Computed values

| formula | space group | theory | remark | energy of mixing from Zn3S2Se and Zn3S2Te in the R3 structure [meV/atom] |
|---|---|---|---|---|
| Zn6S4TeSe | #146 | PBE+D2 | doubtful: it includes the strain energy of another functional's geometry | 1.409 |